{"compound": "TiSi3Ge4", "space_group": "Pm, no. 6", "method": "DFT-HSE06", "DOS near E_F (about ±0.2 eV) [states/eV per atom]": 0.132}
{"compound": "NbIrCoAl", "space_group": "F-43m, no. 216", "method": "DFT (LDA)", "DOS near E_F (about ±0.2 eV) [states/eV per atom]": 0.760, "average v_F [10⁵ m/s]": 1.929, "spin polarisation of the electronic states near the Fermi level [%]": 4.38}
{"compound": "MgAu2ZnAl", "space_group": "P3m1, no. 156", "method": "DFT-PBEsol", "DOS near E_F (about ±0.2 eV) [states/eV per atom]": 0.242, "unscreened plasma energy averaged over polarisation directions [eV]": 6.153, "ω_p (basal plane) [eV]": 6.247, "bare c-axis plasma frequency ω_p,c [eV]": 5.960, "bulk resistivity × MFP, directional mean [10⁻¹⁶ Ω m²]": 13.96, "resistivity–mean free path product in the basal plane [10⁻¹⁶ Ω m²]": 13.67}
{"compound": "SrCaRh2Ge2", "space_group": "P4mm", "method": "MS1", "DOS near E_F (about ±0.2 eV) [states/eV per atom]": 0.564}
{"compound": "In3BPSb3", "space_group": "R3m, no. 160", "method": "r²SCAN+SOC", "DOS near E_F (about ±0.2 eV) [states/eV per atom]": 0.066}
{"compound": "Pd5Ag", "space_group": "P4/mmm, no. 123", "method": "vdW-DF3-opt1", "DOS near E_F (about ±0.2 eV) [states/eV per atom]": 1.717}
{"compound": "Ba3PtN", "space_group": "Pm-3m, no. 221", "method": "LAK", "DOS near E_F (about ±0.2 eV) [states/eV per atom]": 0.478}
{"compound": "CaMg2Cd3", "space_group": "P4/mmm, no. 123", "method": "DFT (LDA)", "DOS near E_F (about ±0.2 eV) [states/eV per atom]": 0.365}
{"compound": "Pd3Mg", "space_group": "I4/mmm, no. 139", "method": "DFT-HSE06", "DOS near E_F (about ±0.2 eV) [states/eV per atom]": 0.265, "average v_F [10⁵ m/s]": 4.157}
{"compound": "CoAuIn4", "space_group": "P4/mmm, no. 123", "method": "DFT-r2SCAN", "DOS near E_F (about ±0.2 eV) [states/eV per atom]": 0.565}
{"compound": "Sn3InO", "space_group": "Pm-3m, no. 221", "system": "(001) biaxial strain, ε = -1%", "method": "DFT-PBEsol", "DOS near E_F (about ±0.2 eV) [states/eV per atom]": 0.399, "ΔE vs. the undeformed cell [meV/atom]": 1.805, "mean in-plane stress (negative in compression) [GPa]": -1.276}
{"compound": "SnTaS3Se", "space_group": "P3m1, no. 156", "method": "LAK", "DOS near E_F (about ±0.2 eV) [states/eV per atom]": 0.342}
{"compound": "NbIr7", "space_group": "Fm-3m, no. 225", "method": "DFT-r2SCAN", "DOS near E_F (about ±0.2 eV) [states/eV per atom]": 0.765}
{"compound": "YMgLaAg", "space_group": "F-43m", "method": "DFT-r2SCAN", "DOS near E_F (about ±0.2 eV) [states/eV per atom]": 1.094, "average v_F [10⁵ m/s]": 2.815, "unscreened plasma energy averaged over polarisation directions [eV]": 3.469, "bulk resistivity × MFP, directional mean [10⁻¹⁶ Ω m²]": 16.67}
{"compound": "Ge2SSe2Te", "space_group": "P3m1, no. 156", "system": "at the lattice parameters of Zr2SSe2Te", "method": "DFT-r2SCAN", "DOS near E_F (about ±0.2 eV) [states/eV per atom]": 0.323}
{"compound": "L12 TiPt3", "system": "+1% [111] uniaxial strain", "method": "DFT-r2SCAN", "DOS near E_F (about ±0.2 eV) [states/eV per atom]": 0.359, "average v_F [10⁵ m/s]": 2.772, "ΔE vs. the undeformed cell [meV/atom]": 1.706, "uniaxial normal stress (compression negative) [GPa]": 3.606}